Computed values

Formula & Symmetry & Case & Functional & Remark & net μ_spin per cell [Bohr magnetons] & Largest single-site spin moment (m_max) [Bohr magnetons] \\
\hline
Sc₅In₃N₈ & Fmm2 & neutral Nᵢ, 48-atom cell & mTASK & - & 1 & 0.311 \\
CdFe2O4 & I41/amd & neutral F interstitial, 28-atom cell & r2SCAN+rVV10 & - & 1 & 3.967 \\
thallium tin trichloride & R3̄ & neutral Tl(Sn), 30-atom cell & rVV10 & doubtful: the moment doesn't fit the electron count, so bands are partly filled on this k-mesh & 0.776 & 0.192 \\
potassium neodymium tungstate & C2/m & neutral V(W) (4-fold site), 24-atom cell & DD-r2SCANH & - & 6 & 2.706 \\